Computed values

orthorhombic Bi₄Nb₄Cd₃Mg (Amm2); PET-OMat-S (machine-learned potential); Hill-averaged shear modulus GH: 20.63 GPa; E_VRH: 55.99 GPa; ν_VRH: 0.357; polycrystalline longitudinal sound velocity: 3.189 km s⁻¹; transverse sound velocity vt of the polycrystalline aggregate: 1.503 km s⁻¹; ΘD (elastic): 175.1 K